Formula, Space group, Case, Method, Remark, Result
unfunctionalized (10-10) face of ZnO in the wurtzite structure, -, "surface Zn atom (bonded to 3 O, and to Cl of the adsorbate; level with the adsorbate-free surface's top heavy atom; Zn-O 1.89 to 2.00 Å, Zn-adsorbate Cl 2.46 Å) beside reacted HCl (split into Cl (on Zn) and H (on O)), coverage 0.75 per nm²", r2SCAN ΔSCF on r2SCAN+rVV10 geometries, "its lab check passed, but had no case like this; its calibration, in a metal, may not carry over; other products may be lower", "E_B(Zn 2p3/2) (adsorbate-free surface E_vac = 0, calibrated to one experimental line) 1026.46 eV"
a-In–Ga–Zn–O with cation ratio In:Ga:Zn = 1:3:2, -, "Ga atom (neighbours O at 1.82, 1.84, 1.87 and 1.89 Å; nearest metal Zn at 2.81 Å; 2.32 Å from the defect) at interstitial H (charge +1; as a hydroxyl; nearest metals Ga at 2.3 Å, Zn at 2.4 Å, Zn at 2.4 Å, Ga at 2.7 Å and Zn at 2.7 Å)", LAK ΔSCF on r2SCAN geometries, "not checked against measurements; a learned potential made the glass; without the cell's charged background, about 0.2 eV higher per unit of positive charge", XPS chemical shift ΔE_b of the Ga 2p level relative to its mean in the defect-free film -0.04 eV
Al(C2H5)3 adsorbed on Al-terminated γ-TiAl(110) precovered with 17.5 Al per nm², -, 1.37 nm² cell, r2SCAN+rVV10//rev-vdW-DF2, the same calculation in rev-vdW-DF2 missed its lab check on clean surfaces; the slab's lower magnetic state isn't used, E_ads (negative if bound) -1.19 eV
TiN(001)/amorphous SiO2/TiN(001) with an excess of 1.7 O atoms nm⁻², -, O atom (bonded to 2 Si at 1.64 to 1.76 Å and 1 Ti at 2.17 Å; 3.0 Å from the defect's centre; 2.1 Å into the amorphous SiO2 from the electrode's outer plane) at H on O's site (2.0 Å into the amorphous SiO2 from the electrode's outer plane) in a stack, PBEsol ΔSCF on r2SCAN geometries, atoms' shifts narrowly missed their lab check; one small model of the interface, "O 1s core-level shift relative to the same atom in the defect-free structure -0.74 eV; initial-state component of the O 1s CLS vs. the same atom in the defect-free cell -0.37 eV; screening part of the defect-induced O 1s core-level shift (same atom, with vs. without the defect) -0.37 eV"
amorphous Ga-Zn-O with Ga:Zn = 1:1, -, "O atom (neighbours Ga at 1.83 Å (which has 4 O), Ga at 1.88 Å (4 O), Zn at 1.97 Å (5 O)), defect-free, quenched sample 7", LAK ΔSCF on r2SCAN geometries, not checked against measurements; a learned potential made the glass, XPS chemical shift ΔE_b of the O 1s level relative to its mean in the defect-free film 0.32 eV
diamond cubic silicon, No. 227, "Au-Mn pair (Au_Si–Mn_i), charge -1, spin 5/2, about C3v symmetry, nucleus: Si with 3 Si at 2.33 to 2.39 Å, 1 Au at 2.43 Å and 1 Mn at 2.76 Å, 2.76 Å from the atom with the most spin, mean of 3 alike", PBEsol on HSE06 geometries, not a gapped ground state in this method; sensitive to the k-mesh, Voronoi atomic spin population ρ 0.072 electrons
"P21/c Hf0.5Zr0.5O2 with 6.25% of the cations replaced by Na, charge-balanced by O vacancies at 4.69% site concentration", -, "stress-free, one quasi-random Hf15Zr15Na2O61 cell", r2SCAN+rVV10, not checked against measurements, shortest axis of the pseudocubic unit cell 5.129 Å; second-longest pseudocubic lattice parameter 5.190 Å; long-axis lattice parameter of the pseudocubic cell 5.306 Å
splitting of surface-bound SiCl4 into adsorbed SiCl3 and one chlorine adatom on the silicon-terminated (112) face of tetragonal WSi2 precovered with 12.1 oxygen atoms per square nanometer, -, 1.24 nm² cell, r2SCAN+rVV10//rev-vdW-DF2, "the same calculation in rev-vdW-DF2 missed its lab check on clean surfaces' barriers; the barrier may be too high, as the path starts above the reactants' lowest state; the surface itself rearranges; the layer rearranges into a higher form than its reference, and a lower one may exist; may include a further rebuilding of the surface; the barrier may be too low, as DFT didn't follow the whole path", "E_a,app (from the gas-phase reactant) 1.58 eV"
"hydroxylated m-HfO2(-111) termination (per nm²: 2.3 terminal OH, 2.3 μ-OH, 2.3 H2O)", -, "C atom (bonded to O and 2 C) of intact adsorbed hexafluoroacetylacetone (enol), coverage 0.76 per nm²", HSE06 ΔSCF on r2SCAN+rVV10 geometries, "not checked against measurements; at best metastable, as a reacted form is lower; a bond of the surface opens", "C 1s ΔBE (ref. C in gas-phase hfacH, bonded to O and 2 C, bonds to non-H atoms 1.23, 1.43 and 1.54 Å) -2.57 eV"
O_i point defect near the interface of a-HfO2 on a-InGaZnO4, -, "3.8 Å into the amorphous HfO2 from interface 1, bonded to 3 Hf at charge +2, bonded to 1 Ga + 2 Hf + 1 In at charge -2", HISS, one site in one model; the defect moves or rebonds away from this site; not converged with the cell's size; the same calculation in HSE06 missed its lab check, effective correlation energy U_eff at charge state +1 -0.68 eV
an extra Ar atom in amorphous TiN, -, "mean over cells, no tunneling", RPBE + harmonic transition-state theory on rescaled r2SCAN geometries and vibrations, "not checked against measurements; the glass itself settled at a site, which makes this unsure; a most stable site has a host atom moved to another place, and a lower one may have been missed; mostly host atoms move at a saddle, so the prefactor is poor; leaves out a cell with no converged saddle; for H in metallic glasses such barriers are mostly above the measured ones; a learned potential made the glass; may be off by several orders of magnitude", log10 of the diffusion coefficient in m²/s at 25 °C -90.3; log10 of the diffusion coefficient in m²/s at 100 °C -73.6; log10 of the diffusion coefficient in m²/s at 400 °C -44.0
"O adsorbed on clean Nb(110), coverage 9.8 nm⁻²", -, "reaction 1/2 O2(g) → O(surface), 0.92 nm² cell", rev-vdW-DF2//r2SCAN+rVV10, r2SCAN+rVV10 missed its lab check, average reaction energy from zero to this coverage -4.73 eV; average reaction energy from 6.5 per nm² to this coverage -4.36 eV
amorphous In-Ga-O with In:Ga = 1:1, -, "Ga atom (bonded to 4 O; to 5 O without the defect; 2.39 Å from the defect) at an O vacancy (charge 0; the missing O was bonded to 3 Ga; nearest metals Ga at 1.5 Å, Ga at 1.6 Å, Ga at 2.4 Å, In at 3.4 Å and Ga at 3.4 Å)", r2SCAN, not checked against measurements; a learned potential made the glass; with the core hole its sign may differ, initial-state contribution to the Ga 1s binding energy shift from the average over Ga atoms in the defect-free film 0.11 eV; initial-state gallium 1s core-electron binding energy minus that of the same atom without the defect 0.13 eV
reactant complex of the gas-phase protolysis MoCp2Cl2 + HCOOH → Mo(HCOO)CpCl2 + CpH, -, singlet, PW6B95-D3(BJ)//ωB97X-D3(BJ), not checked against measurements, "enthalpy minus the summed enthalpies of the isolated reactants, all at 298 K -52.0 kJ/mol"
sandwich of non-crystalline Al2O3 between molybdenum (110) slabs enriched in oxygen by 6.2 atoms per nm², -, Al atom (bonded to 4 O at 1.78 to 1.90 Å and 1 Mo at 3.14 Å; 2.2 Å from the defect's centre; 2.4 Å into the amorphous Al2O3 from the electrode's outer plane) at an O vacancy (1.2 Å outside the electrode's outer plane) in a stack, r2SCAN ΔSCF, "atoms' shifts narrowly missed their lab check; one small model of the interface; the stack has a lower, rebuilt form; the shift's zero is unsure by a few tenths of an eV; the frozen core made Al's shifts 12% off in test molecules", ΔBE(Al 2p) vs. the defect-free a-Al2O3 average at 3–5.5 Å from the metal -1.14 eV
amorphous In-Zn-O with In:Zn = 1:2, -, "O atom (bonded to 2 In and 2 Zn at 1.94 to 2.34 Å), defect-free, quenched sample 6", HSE06 on r2SCAN geometries, such values missed their lab check; a learned potential made the glass, ¹⁷O quadrupolar coupling constant C_Q -2.19 MHz
o-Hf0.5Zr0.5O2(100)/a-SiO2 heterostructure, -, Zr atom (bonded to 6 O at 2.03 to 2.49 Å and 1 N at 2.06 Å; bonded to the added N; 1.4 Å into the orthorhombic Hf0.5Zr0.5O2 from the interface) at an O vacancy with added N (charge -1; 0.3 Å into the orthorhombic Hf0.5Zr0.5O2 from the interface) in a stack, HSE06 ΔSCF, atoms' shifts narrowly missed their lab check; one small model of the interface; the alloy is an ordered stand-in, Zr 3d core-level shift relative to the same atom in the defect-free structure -0.92 eV
single Ir adatom at an A step (with a square microfacet) of Re(0001), -, -, PBEsol, the same calculation in r2SCAN+rVV10 missed its lab check on barriers, "terrace hopping barrier, upper terrace 0.689 eV; energy barrier for hops parallel to the step, at its lower edge 1.402 eV; step-down diffusion barrier via the hopping mechanism, relative to the upper-edge site 1.052 eV; ΔE_ES for the hopping mechanism, E_TS(descent) − E_TS(terrace) 0.148 eV; step-descent barrier by exchange, from the upper step edge 0.696 eV; additional step-edge barrier for exchange descent, taken as descent saddle energy minus terrace saddle energy -0.208 eV"
Cu, Fm-3m, "Mn-P pair (Mn on Cu's site and P on Cu's site), 108-site supercell, 2.56 Å apart, on lattice sites 2.53 Å apart, sharing 4 host neighbours", r2SCAN, this method missed its lab check on indium's pairs in Cu and Ag, binding energy (positive for attraction) 0.073 eV
Ni(111) (clean surface), -, "ordered monolayer of the phosphonic acid C2H7O3P (R-PO(OH)2 → RPO3H* + ½ H2, R = ethyl)", r2SCAN+rVV10 on rev-vdW-DF2 geometries, "not checked against measurements; a small difference, which magnifies errors", reaction energy per additional molecule as coverage goes from 3.21 to 3.85 nm⁻² (negative if favourable) -1.9 eV; reaction energy per additional molecule as coverage goes from 3.85 to 4.81 nm⁻² (negative if favourable) -2.2 eV
a shorted capacitor of polar (Pca21) Hf0.5Zr0.5O2 (001) between Ti-ended TiN(111) electrodes, -, "8 cation planes thick, ordered alloy, rock-salt TiN strained to fit the film, abrupt single-domain model, polarization counted from cubic fluorite, with Al in place of the metal of the electrode's first plane at its top interface, polarized toward the top interface, at the interface that the polarization points away from", r2SCAN+rVV10, not checked against measurements; the film became distorted at an interface, number of contacts per unit area between film Hf and electrode Ti atoms 12.6 per nm²; minimum distance between Hf in the film and Ti in the electrode 2.93 Å; mean interfacial bond length between film Hf and electrode Ti 3.39 Å
amorphous In-Ga-O with In:Ga = 2:1, -, "O atom (bonded to 4 In; 3.16 Å from the defect) at interstitial H (charge -1; as H on metal; nearest metals In at 1.8 Å, In at 2.0 Å, In at 2.1 Å, Ga at 3.2 Å and In at 3.5 Å)", HSE06 on r2SCAN geometries, such values missed their lab check; a learned potential made the glass; usually not the lowest form at this charge, ¹⁷O quadrupolar coupling constant C_Q 2.77 MHz
AlSb, F-43m, "Ge on Al's site at the Sb core of the 30° Shockley partial, Burgers vector 1/6⟨112⟩, line along ⟨110⟩, glide plane (111), core structure: glide set, with its core atoms paired along the line, one defect per 17.5 Å of line", dielectric-dependent r2SCAN hybrid on r2SCAN geometries, "the same calculation in r2SCAN missed its lab check in Si; the core shifts or is rebuilt, so it depends on the defects' spacing; includes the potential of a charged line, which depends on the cell", "dislocation binding energy with the Fermi level at the middle of the band gap, positive if attractive, defect charge +1 in the bulk and -1 at the dislocation core 0.36 eV"
a shorted capacitor of polar (Pca21) Hf0.5Zr0.5O2 (001) between TiC(110) electrodes, -, "8 cation planes thick, ordered alloy, rock-salt TiC strained to fit the film, single domain, polarization counted from cubic fluorite", r2SCAN+rVV10, not checked against measurements; an electrode reconstructed; an interface reacted, "out-of-plane zero-field polarization of the structure at the film center, relative to cubic fluorite 48.2 μC cm⁻²; electric displacement field (D) at the film midplane 46.8 μC cm⁻²; ε_zz at the film center (relative to bulk at the same in-plane lattice) 0.2 %"